With Stillinger-Weber (force field), we obtain for CdHg5SSe5 [P3m1] a volume per atom of 27.6 A^3/atom.

Calculations on Al6AsP5 [Cm, #8] (ε_[001] = -1%, uniaxial) with r2SCAN yield a volume per atom of 20.7 A^3/atom.

With r2SCAN+D3(BJ), we obtain for beta-O [R-3m] (remark: doubtful) an a of 3.354 Å and a cell length c of 11.23 Å. Measurements on it find a = 3.307, c = 11.256 Å (β, rhombohedral, 28 K, hexagonal axes).

Calculations on URh2Si2 [I4/mmm] (+3.6% biaxial strain in the (110) plane) with PBEsol yield a D(E) averaged from about 0.4 eV below to about 0.4 eV above EF of 1.559 states/eV per atom, a largest local magnetic moment (spin contribution) of 1.843 Bohr magnetons, a strain energy Es of 50.99 meV atom⁻¹ and an average in-plane stress (tensile positive) of 12.97 GPa. Experiment gives unstrained URh2Si2 (ThCr2Si2 type, I4/mmm) an ordered moment of 1.95 μB (for U).